## amorphous Ta2O5 with 4.7 OH per nm², carrying the product of O-H* + MoF6 → O-MoF5* + HF, reaction MoF5* + H2 → MoHF4* + HF, 1.27 nm² cell
optB88-vdW//r²SCAN+rVV10 results
remark: not checked against measurements; a lower path may exist; one patch of a glass that a learned potential made; the precursor's own reaction is doubtful; the slab has a lower form
ΔE‡ (from the adsorbed state): 1.50 eV
TS energy relative to separated reactants: 1.41 eV

## W-site Nb in free-standing 2H-WS2 single layer
r²SCAN+rVV10 + SOC results
remark: a carrier spreads over the cell; such values missed their lab check
(0/-1) defect level above the top of the valence band: 0.43 eV
(0/-1) defect level below the bottom of the conduction band: 1.28 eV
position of the 0/-1 defect transition level relative to E_vac: -5.29 eV

## bare Mo(110), Mo(CO)6 adsorbed on a full inhibitor layer of trimethoxy(propyl)silane (bound by Si(nPr)(OMe)3 → SiC5H13O2* + CH2O* + ½ H2; 2.0 per nm²), less one molecule per cell,, 1.54 nm² cell
r²SCAN+rVV10 results
remark: not checked against measurements; the adsorbed molecule has taken so much charge that it has all but reacted; the inhibitors move aside, over an unknown barrier
adsorption energy of the intact molecule, negative when bound: -5.55 eV

## NaCl-type Al0.83Sc0.17N with O substituting 6.25% of the anions, charge-balanced by vacancies on 2.08% of the cation sites, zero external stress, random alloy modelled by one Al39Sc8N45O3 SQS
r²SCAN+rVV10 results
remark: not checked against measurements
lattice parameter a: 4.124 Å

## gaseous Pd(allyl)F, name: (allyl)fluoropalladium
ωB97M-V without VV10//ωB97X-D3(BJ) results
dipole moment: 5.99 D

## gaseous TiF2(OH)2, name: difluorodihydroxotitanium
ωB97X-D3(BJ) results
distance from central Ti to ligand F: 1.765 Å
distance from central Ti to ligand O: 1.776 Å
∠F–Ti–F: 109 °
smallest F–Ti–O valence angle: 109 °
widest angle at titanium between Ti–F and Ti–O bonds: 110 °
∠O–Ti–O: 110 °

## amorphous In2O3, In atom (bonded to 6 O at 2.06 to 2.32 Å), defect-free, quenched sample 3
LAK on r²SCAN geometries results
remark: such values missed their lab check, which had only other elements; a learned potential made the glass
¹¹⁵In nuclear quadrupole coupling constant (C_Q): -277 MHz

## amorphous In-Ga-O with In:Ga = 3:1, In atom (with a share of the trapped electrons; neighbours O at 2.11, 2.13, 2.23, 2.31 and 2.38 Å; nearest metal Ga at 2.78 Å; 1.95 Å from the defect) at an O vacancy (charge 0; the missing O was bonded to 2 In and 1 Ga; nearest metals Ga at 1.6 Å, In at 2.0 Å, In at 2.6 Å, In at 2.9 Å and In at 3.7 Å)
r²SCAN ΔSCF results
remark: not checked against measurements; a learned potential made the glass
In 3d core-level binding energy shift relative to the In average in the defect-free film: -0.30 eV

## Al2O3 glass, reaction Al-O + H2S → Al-SH + H-O of one molecule with one Al-O bond, bond selected as typical, Al–O distance 1.75 Å, first shell of 4 O for the attacked Al and 3 Al for the leaving O, Al–O–Al angles involving the bond 123°, 132°
r²SCAN+rVV10 results
remark: this method missed its lab check on reaction energies; a learned potential made the glass; other bonds change too; the search is unsure in glasses with a metal; the attacked bond doesn't fully break
Gibbs free energy of reaction at 25 °C with each gas at 1 bar: 3.77 eV
Gibbs free energy of reaction at 400 °C with each gas at 1 bar: 4.43 eV
Gibbs free energy of reaction at 900 °C with each gas at 1 bar: 5.26 eV

## thermal ALD of Ni2Si on Ni-terminated δ-Ni2Si(100) (axes b < a < c) from NiCp(NO), then SiCl4, then H2, doses: 10 Pa for 2 s then 100 Pa for 10 s then 100 Pa for 10 s, with 5 s purges
a mean-field microkinetic model on rev-vdW-DF2 (worse than guessing on published processes) results
remark: this model missed its lab check; the precursor already loosens a ligand as it lands; the model has no sink for the precursor's carbon, so any that stays limits growth; self-limited growth, with solid SiO2 favoured
net areal density of Ni atoms added per cycle at 100 °C: 0.35 atoms/nm²
net areal density of Si atoms added per cycle at 100 °C: 0.13 atoms/nm²

## the gas-phase reaction AlH2(NiPr2) → AlH3 + iPrN=CMe2
transition-state theory on CCSD(T)//PBE0-D3(BJ) results
remark: not checked against measurements; the saddle lies below the separated products
log10 k∞ (s⁻¹) at 200 °C: -1.7
log10 k∞ (s⁻¹) at 300 °C: 0.9
log10 k∞ (s⁻¹) at 400 °C: 2.8

## wurtzite gallium nitride (space group P63mc), Ru at an interstitial site (Ru_i), charge +2, atom: Ga with 4 N at 1.82 to 2.09 Å and 1 Ru at 2.30 Å, 2.3 Å from the defect
r²SCAN ΔSCF results
remark: such values missed their lab check, which had only other elements
Ga 2p BE shift vs. pristine crystal: 1.33 eV
initial-state contribution to the Ga 2p core-level shift relative to the perfect crystal: 1.49 eV
ΔEB(Ga 2p) due to final-state effects (vs. the pristine host): -0.16 eV

## the aqueous reaction H2O2 + GeH(SiH3)3 → H2O + GeH(SiH3)2(OSiH3), undissociated molecules at 1 mol/L in pure water, no explicit solvent
DLPNO-CCSD(T)/CBS//B3LYP-D4 plus ωB97M-V/SMD solvation results
remark: checked against only a few measurements
change in Gibbs energy on reaction at 25 °C: -415.7 kJ/mol

## an interstitial H2 molecule in amorphous In-Zn oxide (In:Zn = 2:1), mean over sites beside voids
HSE06 + transition-state theory with r²SCAN prefactors results
remark: a learned potential made the glass; not checked against measurements; only 4 of 8 sites gave a value
log10 of the lowest-barrier hop's rate per second (charge 0, from one H on metal and a hydroxyl to H2, at 100 °C): 4.6
log10 of the lowest-barrier hop's rate per second (charge 0, from one H on metal and a hydroxyl to H2, at 250 °C): 7.1
log10 of the lowest-barrier hop's rate per second (charge 0, from one H on metal and a hydroxyl to H2, at 400 °C): 8.4

## diamond cubic silicon, Al-C pair (Al_Si–C_i), charge 0, C2v symmetry, local vibrational mode: the highest of 3
RPBE at r²SCAN's lattice results
vibrational wavenumber in the harmonic approximation using a cell with 64 sites and a single k point: 963 cm⁻¹

## scission of the Si-N bond of Si(NH2)2F-NHSiH3 (a Si3N4 model cluster) by NH2O⁻ in aqueous solution, 3 additional explicit waters, etchant concentration 1 mol/L, associative mechanism, alternative to the lowest-energy path located
ωB97M-V/SMD//B3LYP-D4 results
remark: this method missed its lab check; ωB97M-V's Si-N barriers are far below those from measured etch rates
ΔG‡ at 25 °C (maximum rise in G from the reactants or any prior minimum): 67.0 kJ/mol